gas-phase dissociation 4-NCC6H4NH2⁺ → C6H6N (SMILES Nc1cc[c]cc1) + CN⁺, parent molecule: 4-aminobenzonitrile
functional: ωB97M-V//ωB97X-D3(BJ)
remark: not checked against measurements
reaction energy for dissociation at 0 K: 11.92 eV

gaseous SiH2(PMe3), name: dihydrido(trimethylphosphine)silicon
functional: ωB97X-D3(BJ)
charge on the Si atom from Hirshfeld population analysis (HPA): -0.15 e
Hirshfeld atomic charge of each terminal H bound to the Si centre: -0.11 e
Hirshfeld charge on the trimethylphosphine ligand: 0.37 e

hydroxylated (-111) face of monoclinic-phase HfO2 bearing 2.3 terminal and 2.3 bridging OH groups per square nanometer, C atom (in C12H15HfO; bonded to H, 2 C and Hf; one of 8 alike) of the adsorbed product of the step O-Hf(MeCp)2(OMe)* + H2O → O-Hf(MeCp)2(OH)* + MeOH (earlier: Hf(MeCp)2Me(OMe) binds at O-H and loses Me as CH4), coverage 0.76 per nm²
functional: PBEsol ΔSCF on r²SCAN+rVV10 geometries
remark: its lab check passed, but had no case like this; the product may have lower forms
C 1s binding energy (referenced to the vacuum level of the adsorbate-free surface, calibrated to one measured line): 289.75 eV

polar orthorhombic Hf0.5Zr0.5O2 (space group 29) with cation-site Mg at 3.12% and compensating O vacancies on 1.56% of the O sublattice, (001) film at -2% biaxial strain, one quasi-random Zr16Hf15MgO63 cell, uniform polarization reversal with the polar and spacer layers swapping roles
functional: HSE06 on r²SCAN+rVV10 geometries
remark: not checked against measurements
energy barrier for polarization reversal: 58.3 meV per formula unit

indium zinc oxide (amorphous, 1 In per 2 Zn), In atom (bonded to 5 O; 3.71 Å from the defect) at an O vacancy holding one H (charge +1; as H on metal; the missing O was bonded to 2 In and 2 Zn; nearest metals Zn at 2.0 Å, Zn at 2.1 Å, In at 2.1 Å, In at 2.4 Å and Zn at 3.4 Å)
functional: DFT (r2SCAN)
remark: such values missed their lab check, which had only other elements; a learned potential made the glass
¹¹⁵In C_Q: 99 MHz
quadrupolar asymmetry parameter η_Q: 0.28

α-AlF3(11-20), reaction Al(CH3)3* → Al vacancy + Al(CH3)3(g) at a top Al atom (originally bonded to 5 F), 1.39 nm² cell
functional: RPBE//r²SCAN+rVV10
remark: not checked against measurements; a state may be metastable; includes a rearrangement of the surface
energy cost of releasing the etch product from the surface into the gas phase: 0.16 eV

Ca-Ge co-doped wurtzite GaN with 25% Ca and 25% Ge on the cation sites, stress-free, one quasi-random Ga24Ca12Ge12N48 cell
functional: DFT-PBEsol
remark: the same calculation in r2SCAN+rVV10 missed its lab check
ε∞ (E ⊥ c): 6.28
high-frequency relative permittivity ε_∞ along c: 6.38

amorphous Ga2O3, O atom (bonded to 2 Ga at 1.77 to 1.78 Å), defect-free, quenched sample 4
functional: LAK on r²SCAN geometries
remark: such values missed their lab check; a learned potential made the glass
¹⁷O quadrupole coupling C_Q (eQV_zz/h): -5.10 MHz

gas-phase dissociation NiCp(OH) → Ni(OH) + Cp
functional: B2GP-PLYP-D3(BJ)//ωB97X-D3(BJ)
remark: not checked against measurements; spin-contaminated; an electronic state is unsure
energy required to break the bond at T = 0 K: 3.83 eV

clean Cu(100) surface after uptake of 7.9 N atoms/nm², 1.01 nm² cell
functional: r²SCAN+rVV10
remark: from a provisional projection
ICOHP_avg,before of retained Cu–Cu back bonds for surface Cu that ends up bonded to 2 added N: -0.91 eV
mean ICOHP of the intact Cu–Cu back bonds after modification, for surface Cu bonded to 2 added N: -0.51 eV

gas-phase dissociative electron attachment e⁻ + Ga(NEt2)3 → Ga(NEt2)2 + NEt2⁻
functional: PBE0-D3(BJ)//ωB97X-D3(BJ)
remark: not checked against measurements
thermodynamic threshold (T = 0 K): 2.40 eV

the gas-phase dissociative electron attachment e⁻ + InF2(OH) → InF2 + OH⁻
functional: PBE0-D3(BJ)//ωB97X-D3(BJ)
remark: not checked against measurements
thermodynamic threshold (T = 0 K): 1.66 eV

cubic SiC (silicon carbide) (space group F-43m, cubic), H in an interstitial site at the coherent twin boundary with (111) twin plane, a rotation twin, charge +1
functional: DFT (r2SCAN)
remark: not checked against measurements
minimum segregation energy over sites in the planar fault, for the side of the polar fault on which the defect has the lower energy, negative if bound to the fault: 0.043 eV
minimum segregation energy over sites near the planar fault, for the side of the polar fault on which the defect has the lower energy, negative if bound to the fault: -0.007 eV

CuAl2 (space group I4/mcm), neutral Al vacancy, rich limits set by the pure elements or spontaneous vacancies, ignoring other compounds
functional: optB86b-vdW on r²SCAN geometries
remark: not checked against measurements
energy of formation at Cu-rich chemical potentials: 1.16 eV
energy of formation at Al-rich chemical potentials: 1.39 eV

triclinic Ge4Se3S (space group P-1, triclinic), interstitial Al atom, an ordered alloy
functional: hybrid DFT (HSE06)
remark: a lower state may be missing; this method missed its lab check
transition level ε(3+/+) measured from the VBM: 0.42 eV
transition level ε(3+/+) measured down from the CBM: 1.04 eV

clean amorphous InGaZnO4 surface, Si atom (in Cl5Si2; bonded to 3 Cl and Si) of reacted Si2Cl6 (split into Cl5Si2 (on O and Zn) and Cl (on Ga)), coverage 0.86 per nm²
functional: r²SCAN ΔSCF on r²SCAN+rVV10 geometries
remark: not checked against measurements; one small patch, and a learned potential made the glass; other products may be lower
Si 2p3/2 binding energy shift relative to Si bonded to 3 Cl and Si in gas-phase Si2Cl6: -0.30 eV
Si 2p3/2 chemical shift in the initial-state approximation, referenced to silicon bonded to 3 Cl and one Si in the free Si2Cl6 molecule: 0.66 eV
relaxation contribution to the Si 2p3/2 chemical shift, referenced to silicon bonded to 3 Cl and one Si in the free Si2Cl6 molecule: -0.96 eV